Simulation summary

Task: estimate the r2SCAN meta-GGA result for Ba2Al2O5 [I-42m, no. 121] (remark: doubtful: two programs disagree under PBEsol).
Answer: m_h* (harmonic average over directions) 2.918 m_0

Task: estimate the r2SCAN meta-GGA result for Cd4MgS4Te [I-4m2, no. 119].
Answer: m_h* (harmonic average over directions) 0.584 m_0